anatase hafnium oxide was studied in PBEsol, where its total-energy difference E − E_P21/c equals 39.22 meV atom⁻¹.